DFT-r2SCAN gives TiVB3 [Pmma] a volume per atom of 8.7 Å³/atom.
r2SCAN+rVV10 predicts that CaNi2AlO6 [C2] (remark: the magnetic order is undecided) has a largest site-resolved magnetic moment of 0.80 Bohr magnetons, a net magnetization of 0.00 T and an energy advantage of parallel spin alignment over the best alternative arrangement of -1 meV per magnetic atom.
DFT-r2SCAN gives AlHF2 [Ima2] a formation energy per atom of -2.56 eV per atom.
DFT-PBE gives LuPt3 [P63/mmc] a formation energy per atom of -0.99 eV per atom.
r2SCAN+U+rVV10 predicts that ordered MnBr1.5Cl0.5 [P21] has a largest site-resolved magnetic moment of 4.49 Bohr magnetons, a net magnetization of 0.00 T and an energy advantage of parallel spin alignment over the best alternative arrangement of -29 meV per magnetic atom.
DFT-r2SCAN predicts that the cesium zinc arsenide CsZnAs [P63/mmc] has a formation energy per atom of -0.56 eV per atom.
r2SCAN+rVV10 gives the indium bismuth antimonide In5BiSb4 [I-4] a formation energy per atom of -0.17 eV per atom.
r2SCAN+U fit to orders, mean field gives NiMn(CO3)2 [R-3] (transition: Curie) a mean-field TC from exchange constants fitted to the energies of magnetic configurations of 41 K.
DFT-HSE06 predicts that dipotassium hexafluorozirconate (K2ZrF6) [I4/mmm] has a calculated Eg of 8.58 eV.
DFT-r2SCAN predicts that the barium zinc tin antimonide BaZn2SnSb [P4/nmm] has a shear modulus of 18 GPa and a Young's modulus E of 48 GPa.
Experiment gives Tl3SbS3 (R3m) a band gap of 1.48 eV (direct). HSEsol predicts that Tl3SbS3 [R3m] has a calculated Eg of 1.87 eV.
r2SCAN+rVV10 predicts that the thallium manganese chromium oxide Tl2MnCr2O6 [P21/c] (remark: the magnetic order is undecided) has a largest site-resolved magnetic moment of 2.54 Bohr magnetons, a net magnetization of 0.00 T and an energy advantage of parallel spin alignment over the best alternative arrangement of -26 meV per magnetic atom.
DFT-r2SCAN gives the barium lead iridium oxide Ba2PbIrO6 [C2/m] a volume per atom of 15.9 Å³/atom.
r2SCAN+rVV10 predicts that the sodium tin selenide Na2SnSe3 [C2/m] has a formation energy per atom of -0.95 eV per atom.
DFT-r2SCAN predicts that LiGdGa intermetallic [P-62m] has a volume per atom of 21.9 Å³/atom.
DFT-PBE predicts that ordered Cs1.5KNa0.5Sb [P3m1] has a theoretical density of 3.22 g/cm^3, an energy above the convex hull of competing phases of 19 meV/atom and a cohesive energy Ec of 1.69 eV per atom.